Computed values

Compound, Symmetry, Case, Functional, Maximum distance from O to its first-shell neighbors [Å], (010) out-of-plane strain [%]
WLaO4, C2/c, +1% equibiaxial strain in (010), r2SCAN meta-GGA, 2.239, -1.159